Formula & Space group & System & Functional & Result \\
\hline
tetragonal Al2NiRh (110) surface & P4/mmm & 4.2 Å film & PBE & mean NN distance 2.502 Å; slab thickness between the outermost nuclei 2.167 Å; minimum nearest-neighbour distance 2.481 Å \\
monoclinic Al4Ni3 (001) surface & C2/m & 9.1 Å film & PBE & mean NN distance 2.397 Å; slab thickness between the outermost nuclei 7.471 Å; minimum nearest-neighbour distance 2.359 Å \\
M-YTaO4 & C2/c & (010) surface, 11.1 Å film & PBE & mean NN distance 1.947 Å; slab thickness between the outermost nuclei 10.28 Å; minimum nearest-neighbour distance 1.861 Å \\
orthorhombic TiZrPb2O6 (010) surface & Amm2 & 4.0 Å film & PBEsol & mean NN distance 1.983 Å; slab thickness between the outermost nuclei 3.633 Å; minimum nearest-neighbour distance 1.779 Å \\
ZrRu & - & thin (110)-oriented layer, about 11 Å thick, with Pt for the outermost Ru & PBEsol & mean NN distance 2.770 Å; distance between the outermost atomic planes 9.327 Å; substituent–host NN distance in the slab 2.729 Å \\
CeZnSbO & P4/nmm & (100) surface, 4.1 Å film & PBEsol & mean NN distance 2.419 Å; slab thickness between the outermost nuclei 3.279 Å; minimum nearest-neighbour distance 2.218 Å \\
BiInTe3 & C2/m & sheet, 1 layer & PBE+D3(BJ) & mean NN distance 2.986 Å; distance between the outermost atomic planes 7.405 Å; lattice constant a 4.296 Å; b lattice parameter 7.425 Å \\
WGeSi & Cmmm & (010) surface, 4.0 Å film & PBE & mean NN distance 2.573 Å; slab thickness between the outermost nuclei 2.744 Å; minimum nearest-neighbour distance 2.403 Å \\